{"compound": "4H-SiC", "system": "palladium replacing carbon, 4H, C(h) site, neutral defects at 1×10²⁰ cm⁻³, directionally averaged", "method": "PBEsol (partly with r2SCAN force constants) + T-matrix and Boltzmann transport", "remark": "the same calculation in r2SCAN missed its lab check; from a small supercell, whose images affect the defect strongly", "lattice thermal conductivity (T = 300 K, boundary mean free path Λ_b = 20 nm) [W/m·K]": 22.8, "lattice thermal conductivity (T = 300 K, boundary mean free path Λ_b = 100 nm) [W/m·K]": 44.4, "lattice thermal conductivity (T = 300 K, boundary mean free path Λ_b = 1000 nm) [W/m·K]": 66.7}
{"compound": "ZnInGaO4", "space_group": "R3m", "system": "manganese replacing zinc, ordered host, defect charge +1, spin moment 4 μ_B per defect, carrier scattering of phonons omitted, defect density 1E20/cm³, direction-averaged", "method": "HSE06 (partly with r2SCAN force constants) + T-matrix and Boltzmann transport", "remark": "the same calculation in r2SCAN missed its lab check on dopants that give free carriers; the defect's scattering is probably a little low; leaves out scattering by the defect's spin or reorientation; the real, disordered material conducts heat much less well", "lattice thermal conductivity at 300 K with defect scattering from force-constant changes only [W/m·K]": 22.2}